| compound | symmetry | method | result | measured |
|---|---|---|---|---|
| orthorhombic NbRh | Pmma, orthorhombic | r2SCAN | density 10.39 g/cm3; mean distance to the closest neighbouring atom 2.755 Å; cell length a 13.68 Å; cell length b 2.843 Å; c lattice constant 4.826 Å; average of the 12 shortest interatomic distances from the Nb site 2.811 Å | - |
| ScKS2O8 | C2/m | r2SCAN | density 2.596 g/cm3; mean distance to the closest neighbouring atom 1.631 Å; cell length a 8.475 Å; cell length b 5.296 Å; c lattice constant 7.892 Å; average of the 2 shortest interatomic distances from the K site 2.857 Å | density 2.58 g/cm³ (monoclinic, KFe(SO4)2 type, X-ray density) |
| rhombohedral CdSiBr6 | R-3, rhombohedral | r2SCAN | density 4.713 g/cm3; mean distance to the closest neighbouring atom 2.471 Å; cell length a 6.528 Å; c lattice constant 17.75 Å; mean distance between the Br site and its first-shell neighbors 2.421 Å | - |
| tetragonal NaLi2MoO4 | I-42m, tetragonal | r2SCAN | density 3.554 g/cm3; mean distance to the closest neighbouring atom 1.941 Å; cell length a 5.229 Å; c lattice constant 6.726 Å; average of the 4 shortest interatomic distances from the Mo site 1.841 Å | - |
| cubic lanthanum lutetium oxide | Pm-3m, cubic | r2SCAN | density 7.964 g/cm3; mean distance to the closest neighbouring atom 2.288 Å; cell length a 4.226 Å; average of the 6 shortest interatomic distances from the Lu site 2.113 Å | - |
| cubic UPt4Ag | F-43m, cubic | PBEsol | density 18.22 g/cm3; mean distance to the closest neighbouring atom 2.772 Å; cell length a 7.432 Å; average of the 16 shortest interatomic distances from the Ag site 3.115 Å | - |
| tetragonal Ag2CuSn2 | I4mm, tetragonal | r2SCAN | density 8.632 g/cm3; mean distance to the closest neighbouring atom 2.811 Å; cell length a 3.125 Å; c lattice constant 20.35 Å; mean distance between the Sn site and its first-shell neighbors 3.284 Å | - |
| tetragonal Cu2ZnVS4 | I-42m, tetragonal | r2SCAN | density 4.186 g/cm3; mean distance to the closest neighbouring atom 2.269 Å; cell length a 5.318 Å; c lattice constant 10.43 Å; average of the 4 shortest interatomic distances from the V site 2.250 Å | - |